{"compound": "Li2AgLaCl6", "space_group": "R3", "method": "r²SCAN+SOC", "valence-band spin splitting [meV]": 33, "spin splitting of the conduction band [meV]": 4}
{"compound": "Cs2RbPaO4", "space_group": "P2/m", "method": "r²SCAN+SOC", "valence-band spin splitting [meV]": 0.00, "spin-splitting coefficient α_VB [eV Å]": 0.00, "spin splitting of the conduction band [meV]": 0.00, "CB spin-splitting coefficient α [eV Å]": 0.00}
{"compound": "ordered Ba0.5Ca0.5TiN2", "space_group": "P4mm", "method": "r²SCAN+SOC", "valence-band spin splitting [meV]": 0.00, "spin splitting of the conduction band [meV]": 0.00}
{"compound": "SrPdV2O8", "space_group": "P-3m1", "method": "r²SCAN+SOC", "valence-band spin splitting [meV]": 0.00, "spin-splitting coefficient α_VB [eV Å]": 0.00, "spin splitting of the conduction band [meV]": 0.00, "CB spin-splitting coefficient α [eV Å]": 0.00}
{"compound": "InCl5", "space_group": "P2/m", "method": "r²SCAN+SOC", "valence-band spin splitting [meV]": 0.00, "spin-splitting coefficient α_VB [eV Å]": 0.00, "spin splitting of the conduction band [meV]": 0.00, "CB spin-splitting coefficient α [eV Å]": 0.00}
{"compound": "K2MgSn2S6", "space_group": "C2/m", "method": "r²SCAN+SOC", "valence-band spin splitting [meV]": 0.00, "spin-splitting coefficient α_VB [eV Å]": 0.00, "spin splitting of the conduction band [meV]": 0.00, "CB spin-splitting coefficient α [eV Å]": 0.00}
{"compound": "Sr2(BO3)Br", "space_group": "P-3m1", "method": "r²SCAN+SOC", "valence-band spin splitting [meV]": 0.00, "spin-splitting coefficient α_VB [eV Å]": 0.00, "spin splitting of the conduction band [meV]": 0.00, "CB spin-splitting coefficient α [eV Å]": 0.00}
{"compound": "Na2ZnSiTe4", "space_group": "I-42m", "method": "r²SCAN+SOC", "valence-band spin splitting [meV]": 28, "spin splitting of the conduction band [meV]": 4, "CB spin-splitting coefficient α [eV Å]": 0.18}